First-principles data

GeSi2O6 (C2), +2% uniaxial strain along [001], other dimensions held | DFT-LDA | computed energy band gap: 4.33 eV
VSnS3Se (#156) | DFT (PBEsol) | DOS within ~0.2 eV of E_F: 0.439 states/eV per atom | spin polarization P close to the Fermi level: 70.33 % | largest atomic spin magnetic moment: 1.142 μB